Computed values

Task: estimate the DFT-PBEsol result for MoCr3Ge4 (space group R3).
Answer: ΔH_f -0.07 eV/atom

Q: What does DFT (r2SCAN) give for tetragonal V3W2Bi2 intermetallic (space group I4/mmm, #139)?
A: The ΔH_f is 0.03 eV/atom.

Task: estimate the DFT (r2SCAN) result for monoclinic Ni3Pt7 intermetallic (space group C2/m, #12).
Answer: ΔH_f -0.09 eV/atom
Experimentally, Pt0.7Ni0.3 (alloy, Fm-3m) has a formation enthalpy of -7.238 kJ/mol (298 K, solid solution, from solid Pt and Ni).

Task: estimate the r²SCAN+rVV10 result for Ba4Sb2Te (space group Cc).
Answer: ΔH_f -1.58 eV/atom

Q: What does DFT (LDA) give for tetragonal Li2Au3 intermetallic (space group P4/m, #83)?
A: The ΔH_f is -0.48 eV/atom.

Q: What does DFT (r2SCAN) give for Zr2CoAs2 (space group P-3m1)?
A: The ΔH_f is -1.04 eV/atom.

Task: estimate the DFT (r2SCAN) result for monoclinic MnGa6 intermetallic (space group P21/m, #11).
Answer: ΔH_f 0.00 eV/atom

Task: estimate the r²SCAN+U result for monoclinic aluminum vanadium oxide (Al3VO6) (space group P21/m, #11).
Answer: ΔH_f -3.15 eV/atom

Q: What does r²SCAN+rVV10 give for cubic Al4Cu4PSe6I (space group F-43m, #216)?
A: The ΔH_f is -0.64 eV/atom.

Q: What does DFT (r2SCAN) give for orthorhombic hafnium zirconium carbide (Hf3ZrC4) (space group Cmmm, #65)?
A: The ΔH_f is -1.06 eV/atom.

Task: estimate the r²SCAN+rVV10 result for monoclinic stannous fluoborate (space group C2/m, #12).
Answer: ΔH_f -2.91 eV/atom

Task: estimate the DFT (r2SCAN) result for tetragonal indium gallium nitride (InGaN2) (space group P-4m2, #115).
Answer: ΔH_f -0.32 eV/atom

Task: estimate the DFT-PBEsol result for La2GaSe (space group Cmcm).
Answer: ΔH_f -1.29 eV/atom

Q: What does r²SCAN+rVV10 give for orthorhombic thallium copper sulfide (TlCuS) (space group Pnma, #62)?
A: The ΔH_f is -0.35 eV/atom.
When TlCuS (phase not stated) is measured, the formation enthalpy is -88.3 kJ/mol, or -0.305 eV/atom (298 K, EMF).

Task: estimate the DFT (r2SCAN) result for hexagonal Zr2FeAl3 intermetallic (space group P63/mmc, #194).
Answer: ΔH_f -0.51 eV/atom

Task: estimate the DFT (r2SCAN) result for trigonal Zr5In2C3H2 (space group P3m1, #156).
Answer: ΔH_f -0.83 eV/atom

Q: What does r²SCAN+U give for monoclinic ScFeSi2O7 (space group C2, #5)?
A: The ΔH_f is -2.98 eV/atom.

Task: estimate the HSEsol result for cubic beryllium aluminum oxide (space group Fd-3m, #227).
Answer: ΔH_f -3.14 eV/atom
Measurements on BeAl2O4 (Pnma) find a formation enthalpy of -2301 kJ/mol (298 K).

Q: What does r²SCAN+U give for monoclinic titanium vanadium oxide (Ti2V2O7) (space group C2/m, #12)?
A: The ΔH_f is -2.86 eV/atom.

Q: What does r²SCAN+U give for Ti9O17 (space group P-1)?
A: The ΔH_f is -3.27 eV/atom.

Task: estimate the DFT (r2SCAN) result for monoclinic tantalum carbide (Ta10C9) (space group C2/m, #12).
Answer: ΔH_f -0.69 eV/atom
As measured, TaC0.90 (alloy, γ, Fm-3m) has a formation enthalpy of -132.8 kJ/mol (298 K).

Task: estimate the DFT (r2SCAN) result for Sc2HfWReOs3 (space group R3m).
Answer: ΔH_f -0.42 eV/atom

Q: What does DFT (r2SCAN) give for tetragonal TiTaIr2 intermetallic (space group P4/mmm, #123)?
A: The ΔH_f is -0.76 eV/atom.

Task: estimate the r²SCAN+rVV10 result for cubic Cu6TeS2 (space group Fd-3m, #227).
Answer: ΔH_f -0.02 eV/atom

Q: What does DFT (r2SCAN) give for hexagonal Sc2Co3Ga intermetallic (space group P63/mmc, #194)?
A: The ΔH_f is -0.40 eV/atom.

Q: What does DFT (r2SCAN) give for trigonal Pd2Pt2Cu intermetallic (space group P-3m1, #164)?
A: The ΔH_f is -0.03 eV/atom.

Q: What does DFT (r2SCAN) give for cubic Cd4Se3S (space group P-43m, #215)?
A: The ΔH_f is -0.77 eV/atom.

Task: estimate the DFT (r2SCAN) result for monoclinic thallium rhenium oxide (Tl3ReO5) (space group P21, #4).
Answer: ΔH_f -1.28 eV/atom

Task: estimate the DFT (r2SCAN) result for tetragonal indium aluminum chloride (InAlCl4) (space group I41/a, #88).
Answer: ΔH_f -1.56 eV/atom

Q: What does r²SCAN+rVV10 give for hexagonal zinc beryllium telluride (ZnBe3Te4) (space group P63mc, #186)?
A: The ΔH_f is -0.46 eV/atom.

Task: estimate the r²SCAN+rVV10 result for cubic samarium gold antimonide (Sm3Au3Sb4) (space group I-43d, #220).
Answer: ΔH_f -1.00 eV/atom

Task: estimate the DFT (r2SCAN) result for monoclinic Al4CuLi3Si8O24 (space group P2, #3).
Answer: ΔH_f -2.93 eV/atom